DFT results

Al₄Cu₂Ti₃ [C2/m, monoclinic], (010) surface plane, 8.5 Å thick layer | GGA-PBEsol | surface formation energy 1.9 J/m^2
Mg2Rh2Zn [P4/mbm], neutral Zn vacancy, 40-atom cell, from the pure elements | GGA-PBEsol | energy of formation 2.9 eV
NbRb₃Se₃Te [R3m, rhombohedral], neutral Te-on-Se antisite (TeSe), 32-atom supercell, elemental reference states | GGA-PBEsol | energy of formation 0.7 eV
Hf₂LaPd₉ [P4/mmm, tetragonal], neutral La-on-Pd antisite (LaPd) (site 3 of 4), 24 atoms per supercell | r²SCAN | density of electronic states g(E) within roughly 0.4 eV on either side of the Fermi level 0.394 states/eV per atom
Cs₂F₄V [I4/mmm, tetragonal], Cl incorporated on the F sublattice (Cl_F) (next to 1 V), 1 of 20 replaced | GGA-PBEsol (remark: not the ground state) | substitution energy 2.0 eV
Ga4P3Sb [P1], Te substituting for Sb, 1 in 4 | r²SCAN | calculated largest eigenvalue gap in the neighborhood of the Fermi level 0.876 eV | calculated E_gap (HOMO-LUMO) 0.000 eV
AgInSeTe [Cc], (010) surface, 4.4 Å film | sX-LDA | calculated minimum direct band gap 2.265 eV
FIRb [I4/mmm, tetragonal], (101) surface plane, 8.1 Å thick layer | HSE | ionization energy 4.9 eV
Fe3B4 [Immm], C substituting for B (9-fold site), 1 in 20 | r²SCAN | lattice constant a 2.928 Å | cell length b 2.910 Å | c-axis lattice parameter 12.71 Å | avg. dopant–NN distance (2 neighbors) 1.670 Å | volume change per atom -0.021 %
TiCo2Al2 [I4/mmm], Nb substituting for Ti, 1 in 5 | GGA-PBEsol (remark: doubtful: the average over energy may be far from the value at the Fermi level itself, and can even change the other way) | density of electronic states g(E) within roughly 0.4 eV on either side of the Fermi level 0.905 states/eV per atom | electron spin polarization in an energy window around E_F -30.85 %
Zr2S3 [P-31c], neutral S vacancy, 40-atom cell, Zr-rich | MACE-MPA-0 (machine-learned potential) | energy of formation 1.0 eV
NbS2, sheet | DFT-LDA | electron work function 5.5 eV